Within RPBE//rev-vdW-DF2, Ru(10-11) with adsorbed cyclo-C(CH3)N(CH3)SiN(CH3) (remark: the same calculation in rev-vdW-DF2 missed its lab check) is found to have a formation energy relative to CH4(g), NH3(g), SiH4(g) and H2(g) of 3.90 eV.
H(ads) on Mo(110) with an existing (CH3)3CN coverage of 1.7 nm⁻² (slab cell with a surface area of 1.75 nm²) was studied in rev-vdW-DF2 (remark: this method missed its lab check on clean surfaces), where its E_f [reference species: H2(g)] equals -0.76 eV.
Within DD-PBE0, amorphous InGaZnO4 with one O atom replaced by F (n-type limit (E_F at the CBM), chemical potentials set by ½F2 and ½O2, original first shell of the O site: Ga at 1.83 Å, In at 2.11, 2.18 and 2.27 Å) (remark: a learned potential made the glass; not checked against measurements; one site in one model; includes a lasting rearrangement of the glass) is found to have a formation energy at charge -1 of 0.70 eV.
Within optB88-vdW//rev-vdW-DF2, Rh(acac)(CO)/Rh(111) (acac: acetylacetonate) (remark: the same calculation in rev-vdW-DF2 missed its lab check) is found to have a formation energy (reference phases: Rh(s), CH4(g), H2O(g), H2(g)) of 5.37 eV.
Si(CH3)2(N(C(CH3)(NCH3))(CH3)) adsorbed on Ir(111) was studied in rev-vdW-DF2 (remark: this method missed its lab check), where its formation energy relative to CH4(g), NH3(g), SiH4(g) and H2(g) equals 1.62 eV.